Calculations on an O atom (neighbours In at 2.07 Å (which has 5 O), In at 2.11 Å (5 O), In at 2.18 Å (6 O)) in amorphous InGaZnO$_{4}$ (a-InGaZnO$_{4}$) (pristine structure from quench run 2, 1 eV line broadening, absolute energy scale set by the measured peak of ZnO) with r²SCAN with a full core hole (remark: not checked against measurements; a learned potential made the glass) yield an O K-edge XANES peak height (absolute cross section, peak 1 of 4) of 1.20 Mb, a maximum cross-section σ$_{max}$ of O K-edge absorption peak 2 of 4 of 0.59 Mb, a photoabsorption cross-section σ at the 3rd of 4 O K-edge peaks of 0.65 Mb and a peak absorption cross section σ$_{peak}$ at the oxygen K edge (4th peak out of 4) of 0.53 Mb.